Simulation summary

fluorinated ($\bar{1}$11) facet of m-ZrO$_{2}$ carrying 18.0 F per square nanometre, reaction Zr* + F* + Hhfac(g) → Zr(hfac)* + HF(g) at a top Zr atom (originally bonded to 6 F; already out on the surface, 6.4 Å from its lattice site), with surface reconstruction, 1.33 nm² surface cell by HSE06-D3(BJ)//r²SCAN+rVV10 (remark: not checked against measurements; the surface has many rebuilt forms, and lower ones may exist; the surface is metastable, as it has a lower form) -> ligand uptake energy (negative = exothermic) -0.35 eV
bare anatase TiO$_{2}$(101), reaction Ti* + Hacnac(g) → Ti(acnac)* + H* (on O) (acnac = 4-iminopent-2-en-2-olate) at a top Ti atom (originally bonded to 5 O), 1.55 nm² surface cell by HSE06-D3(BJ)//r²SCAN+rVV10 (remark: not checked against measurements; a state may be metastable) -> ligand uptake energy (negative = exothermic) -1.47 eV